First-principles data

CoCuInBi (110) (Pmc2_1), 16.1 Å film by BEEF-vdW => magnetic moment per atom 0.17 μ_B/atom
Sc2Zr2N3 (001) (C2/m), 16.3 Å film by HISS+SOC => E_vac − E_F 3.50 eV
BaCu2In (R-3m), gallium dopant on an indium site, 1 in 8 by MACE-MPA-0 (machine-learned potential) => substitution energy E_sub -0.17 eV
PdNi2Si3 (P4mm), aluminum dopant on a silicon site (site 1 of 6), 1 in 24 by DFT (r2SCAN) => substitution energy E_sub -0.89 eV